* Fe2NiIrAl [I4mm]: r2SCAN self-consistent anisotropy field in r2SCAN 4.1 T, self-consistent magnetic hardness κ in r2SCAN 1.25, self-consistent bound on the energy product in r2SCAN 333 kJ/m³, magnetisation μ0M in r2SCAN 1.29 T
* hexagonal BaC₂Ni [P6̄m2]: r²SCAN+rVV10 magnetic moment 0.00 μB per atom
* CsTmS2 [R-3m]: HSE06 (remark: 4f levels left out) theoretical band gap 2.91 eV
* monoclinic At₂ClI [Pm]: r²SCAN+rVV10 formation energy -0.15 eV per atom
* Cs2Li5Zn2Cl11 [R3], compare: mixture: PBE band gap in PBE 4.57 eV
* Cs2PaUO6 [Fm-3m]: harmonic phonons (r²SCAN+U, with PBE+U's Born charges) lowest optical phonon at Γ (negative if imaginary) by r2SCAN+U 41 cm⁻¹, highest phonon at Γ without the LO shift by r2SCAN+U 745 cm⁻¹, lowest phonon among the waves that double the cell (negative if imaginary) by r2SCAN+U 80 cm⁻¹, most imaginary phonon (negative, or 0 if there is none) by r2SCAN+U 0 cm⁻¹, top of the phonon spectrum by r2SCAN+U 745 cm⁻¹, mean phonon frequency by r2SCAN+U 233 cm⁻¹
* rhombohedral Ag₂O₁₁Ta₄ [R32]: r2SCAN density 8.89 g/cm³, cohesive energy 6.61 eV/atom
* Rb2OsO4 [Amm2]: r2SCAN density 5.69 g/cm³, cohesive energy 4.55 eV/atom
* HfTaV4 [F-43m]: PBE volume 15.7 Å³ per atom
* trigonal Al₂MgPd₂ [P3̄m1]: r2SCAN shear modulus 50 GPa, Young's modulus 130 GPa
* monoclinic chromium(II) diphosphate (Cr₂P₂O₇) [C2/m]: r²SCAN+U+rVV10 formation energy -2.31 eV per atom
* BaRhSb [P-6m2]: r2SCAN theoretical band gap 0.00 eV
* tetragonal FeIr₂Pt₂Zr [I4/mmm]: r2SCAN theoretical band gap 0.00 eV
* BaMg2N2 [P-3m1]: r²SCANh magnetic moment 0.00 μB per atom
* cubic F₆MoNa [Fm3̄m]: r2SCAN theoretical band gap 0.54 eV
* cubic BHMg₂Ni₆ [Fm3̄m]: r2SCAN density 6.65 g/cm³, energy above competing phases -5 meV/atom, cohesive energy 4.23 eV/atom, states at Fermi level 0.08 per eV per atom